Computed values

When orthorhombic PbNaF3 in Cmcm is calculated with r2SCAN meta-GGA, the calculated density is 6.38 g/cm^3, the energy relative to the most stable decomposition products is 26 meV atom⁻¹ and the cohesive energy is 3.99 eV per atom.
We ran HSE06 hybrid DFT on trigonal NaKSO4 in P-3m1 and found that its theoretical Eg (direct) is 7.07 eV, its calculated density is 2.63 g/cm^3 and its energy relative to the most stable decomposition products is 35 meV atom⁻¹.
When orthorhombic Si2H6S in Pnn2 is calculated with r²SCAN+D4, the total magnetic moment per atom is 0.00 μ_B/atom.
We ran r2SCAN meta-GGA on KMgNiF7 in C2/m and found that its atomic volume is 13.0 Å^3/atom.
When tetragonal CuMnThGe2 in P42/mmc is calculated with DFT (PBE), the atomic volume is 18.1 Å^3/atom.
When orthorhombic Fe2CaAsN in Cmcm (double counting: fixed, kelvin: 600) is calculated with PBEsol+DMFT at 600 K with a fixed double counting, paramagnetic, the PM-state E_gap (DMFT) is 0.0 eV, the DMFT mass renormalization is 2.4, the DMFT Sommerfeld coefficient per mole of formula units is 27.2 mJ/(mol K²), the max. long-lived local moment mz (DMFT, PM phase) is 1.2 μB and the maximum instantaneous local moment along a single axis (DMFT) is 2.14 μB.
We ran DFT (PBE) on tetragonal WVZr in P-4m2 and found that its bulk modulus is 177 GPa.
When orthorhombic Ni3VB5 in Cmcm is calculated with r2SCAN meta-GGA, the formation enthalpy is -0.42 eV per atom.